Calculated properties

## a-SiCN:H (21 at.% H, Si₄₆N₃₂C₂₆H₂₈), reaction Si-H + HF → Si-F + H2 of one molecule with one Si-H bond, at one 1.49 Å bond picked as typical, with the attacked Si bonded to H at 1.49, N at 1.80, C at 1.88 and C at 1.96 Å, and the leaving H to 1 Si
PBE0-D3(BJ) on r²SCAN+rVV10 geometries results
remark: not checked against measurements; the glass is a bond-switching model; this glass's gap and easiest reactions may be those of defects
energy of the unreacted molecule adjacent to the bond vs. the isolated molecule and guest-free glass: -0.50 eV

## amorphous In-Ga-Zn oxide (In:Ga:Zn = 2:3:1), Ga atom (bonded to 4 O; to 5 O without the defect; 2.52 Å from the defect) at an O vacancy holding two H (charge 0; as two H on metals; the missing O was bonded to 1 In and 2 Ga; nearest metals Ga at 1.8 Å, In at 2.1 Å, Ga at 2.5 Å, Zn at 3.3 Å and Ga at 3.4 Å)
LAK on r²SCAN geometries results
remark: such values missed their lab check; a learned potential made the glass
nuclear quadrupole coupling constant C_Q of ⁷¹Ga: 13.1 MHz

## isolated neutral He–Sr atom pair, vs. Ecm, classical scattering on the repulsive part of V(r), lowest state found
scalar-relativistic LDA results
remark: not checked against measurements
diffusion cross-section Q⁽¹⁾ at E = 100 eV: 1.69 Å²
diffusion cross-section Q⁽¹⁾ at E = 300 eV: 0.806 Å²
diffusion cross-section Q⁽¹⁾ at E = 1000 eV: 0.298 Å²
diffusion cross-section Q⁽¹⁾ at E = 3000 eV: 0.103 Å²

## the gas-phase insertion MoO2Cl2 + SiH2 → MoO2(SiH2Cl)Cl
PW6B95-D3(BJ)//ωB97X-D3(BJ) results
remark: the same calculation in ωB97M-V missed its lab check on transition metals' reaction enthalpies; a species has a lower, rearranged form
298 K reaction enthalpy: -207.7 kJ mol⁻¹

## reaction [CuF₂(H₂O)₄] ⇌ [CuF₂(OH)(H₂O)]⁻ + 2 H₂O + H⁺ in aqueous solution
LC-ωPBE-D3(BJ)/SMD//B3LYP-D4 with no outer waters and a literature proton hydration energy results
remark: the same calculation in ωB97M-V/SMD missed its lab check; the method's mean absolute error on like measurements is 4.1 log units
acidity constant pK_a at 25 °C: 8.4

## diamond cubic Si (Fd-3m), interstitial Ta, charge +1, spin 1, about C3v symmetry, nucleus: Si with 4 Si at 2.35 to 2.36 Å, 4.52 Å from the atom with the most spin, mean of 3 alike
r²SCAN on HSE06 geometries results
remark: the ground state is unsure; sensitive to the k-mesh; the isotropic part lacks core polarization
isotropic hyperfine constant a(²⁹Si): 4.23 MHz
axial spin-dipolar term b of the ²⁹Si A-tensor (A∥ = a_iso + 2b): 0.32 MHz

## reduced-density amorphous InGaZnO₄ (ρ = 4.75 g cm⁻³), Ga atom (bonded to 4 O; 3.92 Å from the defect) at interstitial H (charge -1; as H on metal; nearest metals Zn at 1.7 Å, In at 2.2 Å, In at 2.2 Å, Ga at 2.9 Å and In at 3.3 Å)
LAK on r²SCAN geometries results
remark: such values missed their lab check; a learned potential made the glass; usually not the lowest form at this charge; includes a lasting rearrangement of the glass
nuclear quadrupole coupling constant C_Q of ⁷¹Ga: 12.6 MHz

## ZrO₂ in the polar orthorhombic Pca2_1 structure with La replacing 6.25% and Ge replacing 3.12% of the cations, charge-balanced by vacancies on 1.56% of the O sites, stress-free, Zr₂₉La₂GeO₆₃ SQS supercell, one configuration
PBEsol results
average low-frequency dielectric constant at constant strain: 29.9
ε11^S (static, a = long axis): 25.6
constant-strain static dielectric constant, b-axis component: 30.6
static relative permittivity εr along the polar c-axis at constant strain: 33.6

## abstraction WF₆(g) + CH₃(g) → WF₅(g) + CH₃F(g)
transition-state theory with Eckart tunneling on PBE0-D3(BJ)//ωB97X-D3(BJ) results
remark: not checked against measurements; strong spin-orbit coupling is left out
log10 of the high-pressure-limit rate constant (cm³ molecule⁻¹ s⁻¹) at 100 °C: -19.2
log10 of the high-pressure-limit rate constant (cm³ molecule⁻¹ s⁻¹) at 200 °C: -17.5
log10 of the high-pressure-limit rate constant (cm³ molecule⁻¹ s⁻¹) at 300 °C: -16.4
log10 of the high-pressure-limit rate constant (cm³ molecule⁻¹ s⁻¹) at 400 °C: -15.6

## gaseous CHF=CH⁺, rearranged, cation of: 2-fluorovinyl radical
ωB97M-V//ωB97X-D3(BJ) results
multiplicity of the electronic ground state: 1

## AlN (wurtzite), Gd content 16.7% of cation sites, (0001)-oriented film at -3% biaxial strain, single Al₄₀Gd₈N₄₈ special quasirandom structure
PBEsol results
remark: the same calculation in r2SCAN+rVV10 missed its lab check
kt2 (electromechanical coupling): 3.2 %

## cubic AlMo₃ (No. 223), Mg at the Mo position
PBEsol results
remark: not checked against measurements
defect formation energy relative to the lowest-energy Mg site at the Mo-rich limit where a native defect becomes spontaneous: 1.93 eV
defect formation energy relative to the lowest-energy Mg site at the Al-rich limit where a native defect becomes spontaneous: 0.00 eV
formation energy above that of the most favorable Mg site, for chemical potentials at the middle of their allowed range: 0.57 eV